Simulation summary

Crystal & Symmetry & Case & Method & Remark & Result \\
\hline
brookite-phase TiO$_2$ with 6 of the Ti sites in 8 formula units occupied by Hf & - & disorder modeled by one quasirandom supercell at zero stress & r2SCAN+rVV10 & this method missed its lab check; these methods wrongly put other TiO2 phases below rutile; the brookite cell's phonons weren't tested & energy relative to the rutile phase 8.5 meV per formula unit \\
diamond cubic Si & Fd-3m & Au on Si's site next to interstitial O, charge -1, Cs symmetry, atom: the defect's O, with 2 Si as neighbours & DFT (r2SCAN) & - & on-site force constant (stiffest axis, with all other atoms held) 57.5 eV/Å²; on-site force constant (middle axis, with all other atoms held) 2.33 eV/Å²; on-site force constant (softest axis, with all other atoms held) 1.31 eV/Å² \\
(0001) slab in vacuum with 4 cation layers cleaved from bulk wurtzite AlN (space group P6_3mc) & - & 2×2 cell (33 Å²), adsorbed ion pairs at 3 per cell, F⁻ on the positive face, H⁺ on the negative face & PBEsol on r2SCAN+rVV10 geometries & not checked against measurements; sensitive to the arrangement of H & vacuum level at the polarization's positive face minus that at its negative face 4.77 eV \\
2-atom Mo cluster on θ-TaN(0001) with a full layer of NH in the sites of the next N & - & unreacted with the surface & RPBE & the same calculation in r2SCAN+rVV10 missed its lab check; rests on an intact structure that is metastable against reacting with the surface; an idealized termination & energy of the heaped or upright form less the flat-lying form -0.55 eV \\
amorphous Si3N4 with 4.3 NH2 and 4.3 NH per nm² & - & reaction N-H* + MoCl5 → N-MoCl4* + HCl at a full inhibitor layer of benzenethiol (bound by PhSH + NH2* → C6H5S* + NH3; 3.4 per nm²), 1.16 nm² cell & r2SCAN+rVV10 & one patch of a glass that a learned potential made; the slab has a lower form & reacting Mo-N distance at the transition state 2.13 Å; reacting N-H distance at the transition state 1.44 Å; reacting Mo-Cl distance at the transition state 3.74 Å; reacting H-Cl distance at the transition state 1.47 Å \\
short-circuited Mo(110)/wurtzite Al$_{0.67}$Sc$_{0.33}$N(0001)/Mo(110) capacitor & - & 8 cation planes thick, ordered alloy with zigzag chains of the rarer cation, bcc Mo strained to fit the film, abrupt single-domain model, with 2/3 N added for each outermost cation at its top interface, polarized away from the top interface & PBEsol with a finer k-mesh on r2SCAN+rVV10 geometries & the same calculation in HSE06 missed its lab check; an electrode reconstructed & electron barrier (interface that the polarization points away from) 1.47 eV; electron barrier (interface that the polarization points toward) 1.09 eV; hole barrier (interface that the polarization points away from) 1.27 eV; hole barrier (interface that the polarization points toward) 1.64 eV \\
one silver atom on an unsupported 1T-ZrS$_2$ monolayer with two sulfur vacancies, one on each side, at the closest possible distance & - & at its adsorption site & r2SCAN+rVV10 & - & Bader charge of Ag -0.41 e; Hirshfeld moment of Ag 0.01 μB; net spin moment 1 μB; shortest Ag-Zr distance 2.90 Å \\
amorphous InGaZnO4 of low density (4.75 g/cm³) & - & O atom (bonded to 2 In and 1 Ga; 3.33 Å from the defect) at an O vacancy (charge +2; the missing O was bonded to 1 In, 1 Ga and 1 Zn; nearest metals In at 2.4 Å, Zn at 2.5 Å, Ga at 3.0 Å, Ga at 3.4 Å and Zn at 3.8 Å) & DFT (r2SCAN) & such values missed their lab check; a learned potential made the glass; includes a lasting rearrangement of the glass & quadrupole coupling C_Q of ¹⁷O 5.08 MHz; field-gradient asymmetry η 0.24 \\
initially bare bixbyite In2O3(111), after replacing 5.1 O per nm² by 2 Br each & - & 1.78 nm² cell & r2SCAN+rVV10 & a rebuilt layer, which a real surface needn't reach & shift of the vacuum level from the unmodified surface (against the potential deep in the slab) 1.77 eV \\
α-cristobalite SiO$_2$(101) with 4.9 single Si-OH groups per nm² & - & reaction O-SiMe2(NMe2)* + H → O-SiMe(NMe2)* + CH4 (ligand's removal by a hydrogen atom; following O-H* + SiMe2(NMe2)2 → O-SiMe2(NMe2)* + HNMe2; the grafted Si is bonded to one O of the surface), 1.63 nm² supercell & ωB97M-V//r2SCAN+rVV10 with a CCSD(T) cluster correction & not checked against measurements & activation barrier (from the adsorbed state) 1.38 eV; transition-state energy (relative to the separated reactants) 1.40 eV; reverse barrier (from the adsorbed products) 2.14 eV; overall barrier (largest rise from any state to a later one, desorption included) 1.40 eV \\
gas-phase dissociative electron attachment e⁻ + In(SiMe3)Cl2 → In(SiMe3)Cl⁻ + Cl & - & - & ωB97M-V//ωB97X-D3(BJ) & not checked against measurements & thermochemical threshold energy at 0 K 2.07 eV \\
(0001) GaN capped with Al$_2$O$_3$ & - & O atom (bonded to 3 Al at 1.81 to 1.94 Å; 2.1 Å from the defect's centre; 4.7 Å into the amorphous Al2O3 from the interface at the Ga face (0001) of GaN) at an O vacancy (charge 0; 4.8 Å into the amorphous Al2O3 from the interface at the Ga face (0001) of GaN) in a stack & hybrid DFT (HSE06) & one small model of the interface; the glass has partly ordered & intrinsic-atomic-orbital (IAO) charge of O (ground state) -0.90 e \\
Ga in place of one Si atom 4.2 Å below the Ru/Si-terminated CsCl-type RuSi(110) surface & - & - & BEEF-vdW on rescaled rev-vdW-DF2 geometries & the same calculation in rev-vdW-DF2 missed its lab check on pure metals & substitution energy (Ga taken from gaseous GaH3 minus 3/2 H2, Si returned to solid Si) -0.86 eV \\
ZnO (space group P63mc) doped with 2.6×10²¹ cm⁻³ In (6.25% of the Zn sublattice) & - & periodic neutral impurities, r2SCAN lattice of the undoped host, spin-orbit coupling neglected & LAK on r2SCAN geometries & not checked against measurements & Fermi level above the conduction band edge (undoped host with as many electrons in jellium) 1.746 eV \\
(211) twin boundary in NiSi with the MnP structure & - & - & RPBE & not checked against measurements & grain boundary energy 0.580 J/m² \\
isolated neutral Cd–Hg atom pair & - & lowest electronic state found, relative to the separated-atom limit & scalar-relativistic LDA & not checked against measurements & interaction energy (1.5 Å apart) 39.52 eV; interaction energy (1.6 Å apart) 25.78 eV; interaction energy (1.8 Å apart) 10.84 eV; interaction energy (2 Å apart) 4.395 eV; interaction energy (2.2 Å apart) 1.627 eV; interaction energy (2.4 Å apart) 0.460 eV \\
gaseous PhCOOH & - & name: benzoic acid & B2GP-PLYP-D3(BJ)//ωB97X-D3(BJ) & not checked against measurements & anion vertical detachment energy 0.28 eV \\
(Ca, Zr)-codoped AlN in the rocksalt structure (25% and 25% of cation sites, respectively) & - & relaxed lattice parameters and positions (zero stress), one Al$_{24}$Ca$_{12}$Zr$_{12}$N$_{48}$ SQS, no configurational averaging & HSE06 on r2SCAN+rVV10 geometries & the same calculation in r2SCAN+rVV10 missed its lab check & energy relative to the wurtzite phase 107.7 meV per formula unit \\
one Mn atom on free-standing single-layer h-BN from which one hexagonal ring of six atoms is removed & - & at its adsorption site & r2SCAN+rVV10 & - & Bader charge of Mn 1.09 e; Hirshfeld moment of Mn 4.23 μB; net spin moment 3 μB; shortest Mn-N distance 1.96 Å \\
gas-phase reaction Sn(iPr)(NMe2)3 → SnH(NMe2)3 + propene & - & - & ωB97M(2)//PBE0-D3(BJ) & not checked against measurements & activation enthalpy at 298 K (one step) 303.5 kJ/mol \\
Mo in place of one Cu atom 2.1 Å below the Cu(111) surface & - & - & RPBE on rescaled rev-vdW-DF2 geometries & the same calculation in rev-vdW-DF2 missed its lab check on pure metals & substitution energy (Mo taken from solid Mo, Cu returned to solid Cu) 1.89 eV; segregation energy (from the like site 4.1 Å deep, negative if this site is favored) 0.09 eV \\
pristine W(110) & - & reaction [S]* + Hf(MeCp)2Me(OMe) → Me* + [S]Hf(MeCp)2(OMe)* (Hf(MeCp)2Me(OMe) = methoxo(methyl)bis(methylcyclopentadienyl)hafnium) at a full inhibitor layer of butanethiol (bound by BuSH → C4H9* + S* + ½ H2; 2.7 per nm²), surface cell area 1.48 nm² & r2SCAN+rVV10 & not checked against measurements; from a constrained structure, not a true saddle & transition-state energy (relative to the separated reactants) 0.77 eV; activation barrier (from the adsorbed state) 1.68 eV \\
reaction MoCp2(NH)* + H* → MoCp(NH)* + CpH* on Mo/N-terminated β-Mo2N(001) & - & - & harmonic transition-state theory on rev-vdW-DF2 & this method missed its lab check on barriers; the program warned about an electronic state; a lower path, on which other bonds change too, may exist & log10 of the forward rate constant in s⁻¹ (200 °C, per site at unit coverages) -1.0; log10 of the forward rate constant in s⁻¹ (300 °C, per site at unit coverages) 1.7; log10 of the forward rate constant in s⁻¹ (400 °C, per site at unit coverages) 3.5 \\
reaction OH* → H* + O* on Si-terminated tetragonal MoSi2(112) precovered with 7.3 O per nm² & - & supercell area of 1.24 nm² & r2SCAN+rVV10//rev-vdW-DF2 & the same calculation in rev-vdW-DF2 missed its lab check on clean surfaces' barriers; the layer has a lower arrangement that the search missed; the surface itself rearranges; counts from the reactant's rearranged layer; may include a further rebuilding of the surface & energy of the transition state less that on the clean surface, both relative to the gas -1.47 eV \\